Simulation summary

## BeSiAsP (I212121), (011) surface, ending in As over Be and, on the other side, ending in Be over P
r2SCAN results
γ_avg: 1.42 J m-2
mean tensile surface stress τ (in-plane average): 2.5 N/m

## SrRuO₃(100) slab (Cm, monoclinic), Ru-terminated, with Sr beneath and, on the other side, terminated by 2 O, with Ru beneath
r2SCAN results
γ_avg: 1.15 J m-2
mean tensile surface stress τ (in-plane average): 0.8 N/m

## BaSb₂(001) slab (P2₁/m, monoclinic), terminated by half a layer of Ba, with Sb beneath
r²SCAN+rVV10 results
γ_avg: 0.72 J m-2
mean tensile surface stress τ (in-plane average): 0.0 N/m

## Ti₅CN₄(011) slab (Immm, orthorhombic), Ti-terminated, with C beneath and, on the other side, N-terminated, with Ti, N, Ti, N, Ti and N beneath
r2SCAN results
γ_avg: 2.24 J m-2
mean tensile surface stress τ (in-plane average): 1.8 N/m